Within RPBE, B trapped at a vacancy in Co (Fm-3m) (ferromagnetic, B next to 12 Co) is found to have a smallest ħω of the three localized B modes in a rigid host lattice of 13 meV, an energy quantum of the second-highest of the three localised boron vibrations with the host held fixed of 13 meV and a vibrational quantum hν of B in a rigid host (stiffest of three modes) of 13 meV.
Within DFT (r2SCAN), the bound B–vacancy pair, with the vacancy on the C site, in CTa (#225) (B coordinated by 6 Ta) is found to have a smallest ħω of the three localized B modes in a rigid host lattice of 85 meV, an energy quantum of the second-highest of the three localised boron vibrations with the host held fixed of 85 meV and a vibrational quantum hν of B in a rigid host (stiffest of three modes) of 85 meV.
A boron interstitial defect (Bᵢ) in RhSi (#62) (most favorable position, B surrounded by 4 Si and 5 Rh atoms) was studied in DFT (r2SCAN), where its smallest ħω of the three localized B modes in a rigid host lattice equals 44 meV, its energy quantum of the second-highest of the three localised boron vibrations with the host held fixed equals 65 meV and its vibrational quantum hν of B in a rigid host (stiffest of three modes) equals 73 meV.
B migration by the interstitial mechanism in Cu (Fm-3m) (at the highest saddle for diffusion in three dimensions, B next to 6 Cu) was studied in DFT (r2SCAN), where its ħω of B (softer of two modes perpendicular to the path, fixed host) equals 52 meV and its higher B vibrational frequency ħω normal to the jump path in a rigid host lattice equals 109 meV.
Within DFT (r2SCAN), Bᵢ diffusion in Ru (#194) (at the top of the highest barrier on the 3D diffusion pathway, 6 Ru neighboring B) is found to have a ħω of B (softer of two modes perpendicular to the path, fixed host) of 34 meV and a higher B vibrational frequency ħω normal to the jump path in a rigid host lattice of 143 meV.
Within DFT (r2SCAN), the bound B–vacancy pair, with the vacancy on the C site, in CTi (#225) (B coordinated by 6 Ti) is found to have a smallest ħω of the three localized B modes in a rigid host lattice of 76 meV, an energy quantum of the second-highest of the three localised boron vibrations with the host held fixed of 76 meV and a vibrational quantum hν of B in a rigid host (stiffest of three modes) of 76 meV.
The bound B–vacancy pair, with the vacancy on the Ti site, in AlCTi₂ (#194) (B coordinated by 3 C) was studied in DFT (r2SCAN), where its smallest ħω of the three localized B modes in a rigid host lattice equals 61 meV, its energy quantum of the second-highest of the three localised boron vibrations with the host held fixed equals 79 meV and its vibrational quantum hν of B in a rigid host (stiffest of three modes) equals 79 meV.
Within DFT (r2SCAN), B trapped at a vacancy in Al (Fm-3m) (B next to 5 Al) is found to have a smallest ħω of the three localized B modes in a rigid host lattice of 36 meV, an energy quantum of the second-highest of the three localised boron vibrations with the host held fixed of 75 meV and a vibrational quantum hν of B in a rigid host (stiffest of three modes) of 75 meV.
Within DFT (r2SCAN), B trapped at a vacancy of Al in RuAl (Pm-3m) (B next to 8 Ru and 6 Al) is found to have a smallest ħω of the three localized B modes in a rigid host lattice of 25 meV, an energy quantum of the second-highest of the three localised boron vibrations with the host held fixed of 25 meV and a vibrational quantum hν of B in a rigid host (stiffest of three modes) of 25 meV.
Within DFT (r2SCAN), Bᵢ diffusion in Ni₃Si (#221) (at the top of the highest barrier on the 3D diffusion pathway, 4 Ni neighboring B) is found to have a ħω of B (softer of two modes perpendicular to the path, fixed host) of 71 meV and a higher B vibrational frequency ħω normal to the jump path in a rigid host lattice of 120 meV.